Computed values

Within r2SCAN, C substituting for Si at the (101) twin boundary in C54 TiSi2 (substituting for Si on the boundary plane, one solute atom per 0.80 nm², with a the shortest axis and c the longest) (remark: not checked against measurements; the solute relaxes over 1 Å off that site) is found to have a segregation energy from its most stable form, off the lattice sites beside an empty Si site, in bulk TiSi2 (negative if bound) of -1.58 eV.